Experimentally, LaAl2 (Fd-3m) has a superconducting temperature of 3.23 K. cubic Laves phase LaAl2 was studied in anisotropic Eliashberg theory in PBEsol, where its anisotropic Eliashberg T_c equals 2.8 K.